Mg4VO5 in R-3m, temperature: 300 | Boltzmann equation in PET-OMat, on a structure that the potential relaxed and DFT didn't (remark: without scattering by spins) | lattice contribution to the thermal conductivity along b at 300 K (Boltzmann transport, ML interatomic potential): 22.59 W/(m K) | c-axis phonon thermal conductivity κ_ph at T = 300 K (Boltzmann transport equation, MLFF): 15.44 W/(m K)